Computed values

SrMnO3 (strontium manganite) (I4/mcm, No. 140) was studied in DFT (PBEsol), where its unit cell dimension a equals 5.336 Å and its c-axis lattice parameter equals 7.549 Å.